Computed values

With BLYP, we obtain for tungsten at the niobium position (W(Nb)) in anti-NiAs-type niobium nitride (1 in every 18 substituted) a density of states N(E) averaged over approximately EF ± 0.4 eV of 0.189 states/eV per atom.

Calculations on the (110) surface of tetragonal MgTaRh2 (space group P4/mmm, no. 123) (8.6-Å-thick slab) with HSE06 hybrid DFT (remark: doubtful: it includes the strain energy of another functional's geometry) yield a surface energy per unit area of 1.90 J/m².

Calculations on copper at the indium position (Cu(In)) (11-fold site) in trigonal Pd2In3 (space group P-3m1, no. 164) (1 in every 18 substituted) with HISS yield a density of states N(E) averaged over approximately EF ± 0.4 eV of 0.269 states/eV per atom.

Calculations on rhombohedral CsRb2K2LiBi2 (space group R-3m, no. 166) with AM05 (remark: doubtful: the gap is so narrow that the bands may be inverted) yield a hole effective mass mh* harmonically averaged over directions of 0.892 m₀.